Calculated properties

SnO (space group Cmce) (initial space group Cmc21) was studied in r2SCAN+D3(BJ), where its energy relative to the Cmce (form 1) structure equals 0.000 meV/atom.